Calculated properties

formula	space group	functional	volume [Å³/atom]
trigonal Ge₂SbGaTe₅	P3m1, no. 156	rev-vdW-DF2	28